Q: What does LDA (VWN) give for monoclinic NbSnS4 in P2/m (remark: doubtful: it includes the strain energy of another functional's geometry)?
A: The excess enthalpy over a mechanical mixture of P-3m1 SnS2 and P-3m1 NbS2 is 79.86 meV per atom.